Relaxed structures from a DFT study of Ru(Me-amd)2(CO)2 adsorbed on Ru(0001) precovered with 4.4 C2H5 per nm²

They can include metastable forms and reference structures, such as a clean host or a free molecule. Learned potentials proposed many of the starting structures, and made any amorphous part.

A slab (C24H53N4O2Ru101), relaxed in rev-vdW-DF2 with the first 50 atoms held:
184
Lattice="13.5531 0 0 -6.7765 11.7373 0 0 0 30" pbc="T T F"
Ru 0 1.565 6
Ru 2.711 1.565 6
Ru 5.421 1.565 6
Ru 8.132 1.565 6
Ru 10.842 1.565 6
Ru -1.355 3.912 6
Ru 1.355 3.912 6
Ru 4.066 3.912 6
Ru 6.777 3.912 6
Ru 9.487 3.912 6
Ru -2.711 6.26 6
Ru 0 6.26 6
Ru 2.711 6.26 6
Ru 5.421 6.26 6
Ru 8.132 6.26 6
Ru -4.066 8.607 6
Ru -1.355 8.607 6
Ru 1.355 8.607 6
Ru 4.066 8.607 6
Ru 6.776 8.607 6
Ru -5.421 10.955 6
Ru -2.711 10.955 6
Ru 0 10.955 6
Ru 2.711 10.955 6
Ru 5.421 10.955 6
Ru 1.355 0.782 8.138
Ru 4.066 0.782 8.138
Ru 6.777 0.782 8.138
Ru 9.487 0.782 8.138
Ru 12.198 0.782 8.138
Ru 0 3.13 8.138
Ru 2.711 3.13 8.138
Ru 5.421 3.13 8.138
Ru 8.132 3.13 8.138
Ru 10.843 3.13 8.138
Ru -1.355 5.477 8.138
Ru 1.355 5.477 8.138
Ru 4.066 5.477 8.138
Ru 6.777 5.477 8.138
Ru 9.487 5.477 8.138
Ru -2.711 7.825 8.138
Ru 0 7.825 8.138
Ru 2.711 7.825 8.138
Ru 5.421 7.825 8.138
Ru 8.132 7.825 8.138
Ru -4.066 10.172 8.138
Ru -1.355 10.172 8.138
Ru 1.355 10.172 8.138
Ru 4.066 10.172 8.138
Ru 6.777 10.172 8.138
Ru 2.703 1.554 10.249
Ru -4.072 8.618 10.231
Ru -1.347 8.595 10.248
Ru 5.419 1.543 10.285
Ru 0.002 1.564 10.27
Ru 8.14 1.551 10.29
Ru 10.834 1.554 10.299
Ru -1.36 3.923 10.27
Ru 1.363 3.895 10.265
Ru 4.049 3.894 10.277
Ru 6.779 3.937 10.258
Ru 9.483 3.933 10.278
Ru 5.424 6.246 10.27
Ru -2.726 6.255 10.257
Ru -0.016 6.255 10.262
Ru 2.717 6.26 10.276
Ru 8.122 6.284 10.298
Ru 1.375 8.606 10.281
Ru 4.058 8.603 10.258
Ru 6.808 8.61 10.29
Ru -5.418 10.96 10.293
Ru -2.73 10.964 10.26
Ru 0.009 10.966 10.264
Ru 2.687 10.963 10.266
Ru 5.42 10.97 10.258
Ru 4.048 0.764 12.316
Ru 12.222 0.807 12.318
Ru 0.007 3.094 12.311
Ru 5.422 3.102 12.299
Ru 8.135 3.126 12.298
Ru 10.852 3.146 12.329
Ru 4.054 5.415 12.331
Ru 1.308 5.501 12.295
Ru -2.704 7.822 12.292
Ru 5.443 7.815 12.278
Ru 0.024 7.863 12.322
Ru -1.375 10.199 12.26
Ru 6.767 10.222 12.344
Ru 6.795 0.745 12.416
Ru 1.379 0.795 12.421
Ru 9.477 0.777 12.412
Ru 2.724 3.153 12.397
Ru 6.771 5.38 12.435
Ru 9.552 5.422 12.396
Ru -1.292 5.479 12.362
Ru 2.749 7.814 12.384
Ru -4.053 10.097 12.381
Ru 1.32 10.097 12.403
Ru 4.099 10.173 12.356
Ru 8.067 7.839 12.538
H 5.821 3.164 14.128
C 6.721 3.902 14.077
H 5.668 7.894 14.1
H -2.816 8.114 14.105
C -3.784 8.792 14.105
H 7.588 3.144 14.152
H 3.86 4.991 14.206
C -0.21 5.517 14.243
H 0.867 5.904 14.195
C 6.732 7.425 14.193
N 0.532 8.941 14.184
C 4.751 10.299 14.213
H 10.839 3.946 14.313
C 3.072 4.144 14.271
H 6.534 6.334 14.271
H -4.56 7.979 14.271
H -1.287 10.094 14.263
C 9.983 4.685 14.377
C 1.593 0.435 14.545
H 2.158 4.686 14.531
N 2.683 8.035 14.535
N 9.36 0.642 14.61
N 6.997 0.71 14.557
H 11.311 1.407 14.647
H 0.126 3.379 14.595
H -5.328 11.086 14.574
H 4.91 0.883 14.659
H 9.131 4.069 14.688
H -0.67 6.386 14.741
H 2.655 0.608 14.799
Ru 2.809 10.221 14.77
O 5.84 10.376 14.752
H 4.373 6.855 14.882
C -0.618 9.468 14.904
C -0.21 4.288 15.14
C 1.514 8.511 15.1
C 8.124 0.716 15.253
C 5.77 0.845 15.344
H -0.363 1.027 15.32
C 10.447 1.35 15.326
H -2.431 6.322 15.323
H -1.233 8.655 15.317
C 3.506 7.213 15.436
H 4.512 3.02 15.477
C 3.485 3.378 15.526
H -1.204 4.062 15.544
C 6.691 4.489 15.502
C 10.287 5.643 15.529
C -3.661 9.464 15.485
H -2.989 10.331 15.465
C 0.693 1.045 15.613
H 10.146 2.379 15.573
C 7.051 7.867 15.629
H 2.842 2.505 15.685
H 5.788 5.093 15.668
H 7.566 5.124 15.689
H 9.409 6.269 15.734
H 7.143 8.953 15.713
H -0.3 10.136 15.716
H 2.941 6.333 15.779
H -4.635 9.837 15.819
H 5.78 1.767 15.942
H 0.955 2.081 15.856
H 0.478 4.392 16.002
H 7.975 7.402 15.996
H 5.605 0.017 16.052
H 10.776 0.832 16.238
H 6.691 3.696 16.27
H 6.243 7.556 16.315
H 3.856 7.78 16.311
H -3.304 8.752 16.253
H 3.404 4.021 16.425
H 0.56 7.083 16.406
H 10.516 5.097 16.465
C 1.091 8.05 16.481
H 0.773 0.462 16.552
C 3.251 10.234 16.572
C 8.083 0.952 16.748
H 7.79 1.994 16.96
H 0.423 8.762 16.975
H 1.953 7.916 17.14
H 7.342 0.303 17.235
H 9.046 0.771 17.226
O 3.585 10.199 17.695

A slab (C14H35Ru100), relaxed in rev-vdW-DF2 with the first 50 atoms held:
149
Lattice="13.5531 0 0 -6.7765 11.7373 0 0 0 30" pbc="T T F"
Ru 0 1.565 6
Ru 2.711 1.565 6
Ru 5.421 1.565 6
Ru 8.132 1.565 6
Ru 10.842 1.565 6
Ru -1.355 3.912 6
Ru 1.355 3.912 6
Ru 4.066 3.912 6
Ru 6.777 3.912 6
Ru 9.487 3.912 6
Ru -2.711 6.26 6
Ru 0 6.26 6
Ru 2.711 6.26 6
Ru 5.421 6.26 6
Ru 8.132 6.26 6
Ru -4.066 8.607 6
Ru -1.355 8.607 6
Ru 1.355 8.607 6
Ru 4.066 8.607 6
Ru 6.776 8.607 6
Ru -5.421 10.955 6
Ru -2.711 10.955 6
Ru 0 10.955 6
Ru 2.711 10.955 6
Ru 5.421 10.955 6
Ru 1.355 0.782 8.138
Ru 4.066 0.782 8.138
Ru 6.777 0.782 8.138
Ru 9.487 0.782 8.138
Ru 12.198 0.782 8.138
Ru 0 3.13 8.138
Ru 2.711 3.13 8.138
Ru 5.421 3.13 8.138
Ru 8.132 3.13 8.138
Ru 10.843 3.13 8.138
Ru -1.355 5.477 8.138
Ru 1.355 5.477 8.138
Ru 4.066 5.477 8.138
Ru 6.777 5.477 8.138
Ru 9.487 5.477 8.138
Ru -2.711 7.825 8.138
Ru 0 7.825 8.138
Ru 2.711 7.825 8.138
Ru 5.421 7.825 8.138
Ru 8.132 7.825 8.138
Ru -4.066 10.172 8.138
Ru -1.355 10.172 8.138
Ru 1.355 10.172 8.138
Ru 4.066 10.172 8.138
Ru 6.777 10.172 8.138
Ru 2.712 6.249 10.236
Ru 0.02 6.259 10.25
Ru 0.015 1.565 10.277
Ru 2.703 1.571 10.254
Ru 5.436 1.551 10.267
Ru 8.12 1.559 10.278
Ru 10.834 1.567 10.29
Ru -1.379 3.901 10.281
Ru 1.349 3.914 10.268
Ru 4.045 3.922 10.273
Ru 6.781 3.916 10.281
Ru 9.479 3.914 10.277
Ru -2.73 6.254 10.279
Ru 5.413 6.258 10.278
Ru 8.137 6.259 10.281
Ru -4.074 8.604 10.265
Ru -1.344 8.623 10.279
Ru 1.363 8.6 10.273
Ru 4.068 8.595 10.269
Ru 6.777 8.601 10.278
Ru 5.427 10.948 10.272
Ru -5.413 10.963 10.288
Ru -2.695 10.956 10.287
Ru -0.004 10.961 10.251
Ru 2.713 10.961 10.261
Ru 4.043 0.815 12.347
Ru 9.497 0.788 12.324
Ru 12.231 0.767 12.331
Ru -0.018 3.154 12.341
Ru 5.382 3.176 12.313
Ru -1.337 5.502 12.306
Ru 4.03 5.523 12.332
Ru 6.779 5.498 12.334
Ru 9.461 5.485 12.34
Ru -2.722 7.84 12.339
Ru 0.031 7.811 12.343
Ru 5.455 7.771 12.337
Ru 8.11 7.783 12.336
Ru 6.789 10.124 12.329
Ru -4.047 10.169 12.341
Ru 1.343 10.165 12.314
Ru 4.064 10.15 12.334
Ru 1.288 0.753 12.391
Ru 6.812 0.821 12.388
Ru 2.756 3.106 12.378
Ru 8.137 3.097 12.379
Ru 10.879 3.132 12.409
Ru 1.344 5.509 12.385
Ru 2.752 7.894 12.39
Ru -1.406 10.148 12.381
C 3.899 2.435 14.085
C 0.172 6.206 14.083
C 2.803 9.254 14.075
C -2.568 9.465 14.093
C 0.179 0.48 14.235
H 12.595 0.684 14.225
H 4.141 1.301 14.215
H 4.939 2.922 14.206
H -0.94 5.95 14.199
H 0.135 7.359 14.238
H -2.754 8.331 14.249
H -3.634 9.885 14.25
H 1.864 9.906 14.219
H 3.657 10.063 14.161
C 7.416 1.681 14.291
H 7.891 2.737 14.313
H -0.637 3.173 14.336
C -1.773 3.315 14.359
H 6.85 9.994 14.52
H 9.281 0.535 14.639
H -1.891 4.374 14.636
H 0.529 1.354 14.813
H 6.476 1.867 14.833
C 8.316 0.782 15.138
C 7.11 10.94 15.063
H 1.033 11.566 15.346
H 11.204 1.418 15.355
C 3.2 2.812 15.402
H 0.65 4.576 15.435
C 0.802 5.662 15.379
H 1.884 5.845 15.404
H 3.822 7.856 15.408
C 2.952 8.528 15.422
H -0.8 9.446 15.378
C -1.802 9.9 15.358
H -5.405 10.817 15.402
H -1.671 10.992 15.374
H 2.19 2.383 15.453
C 11.236 2.501 15.534
H 3.112 3.903 15.479
H 2.059 7.93 15.636
H 10.207 2.827 15.748
H 6.446 10.948 15.948
H 8.584 1.252 16.102
H 3.771 2.449 16.276
H 0.345 6.119 16.276
H 3.08 9.248 16.25
H -2.338 9.598 16.276
H 11.836 2.676 16.447
